Calculated properties

formula	symmetry	method	ΔEf [eV atom⁻¹]
AuTa	#123	DFT-PBEsol	-0.08